First-principles data

MoV10(0 0 1) (C2/m, No. 12), 5.6 Å film by r2SCAN -> density of electronic states g(E) within roughly 0.2 eV on either side of the Fermi level 1.304 states/eV per atom
Ba2AlNbO6 (P4/mmm) by HSEsol -> calculated largest spacing between adjacent energy levels near the Fermi level 1.576 eV, calculated E_gap (HOMO-LUMO) 1.576 eV